DFT results

Crystal; Space group; Method; Result
Tc3Ru; Pm-3m; DFT-r2SCAN; "theoretical density 11.65 g/cc; decomposition energy ΔEd (compound minus competing phases) 97 meV per atom; cohesive energy of the solid 6.22 eV per atom; total DOS at the Fermi energy 0.96 per eV per atom"
monoclinic TaMg2N3; Cc; r²SCAN+rVV10; "theoretical density 7.28 g/cc; decomposition energy ΔEd (compound minus competing phases) 10 meV per atom; cohesive energy of the solid 5.76 eV per atom"
cubic GaTiRh2; Fm-3m; DFT-r2SCAN; "theoretical density 9.56 g/cc; decomposition energy ΔEd (compound minus competing phases) 36 meV per atom; cohesive energy of the solid 5.52 eV per atom; total DOS at the Fermi energy 0.73 per eV per atom"
tetragonal Ni2LaSb2; I4/mmm; DFT-r2SCAN; "theoretical density 8.04 g/cc; decomposition energy ΔEd (compound minus competing phases) 44 meV per atom; cohesive energy of the solid 4.34 eV per atom; total DOS at the Fermi energy 0.40 per eV per atom"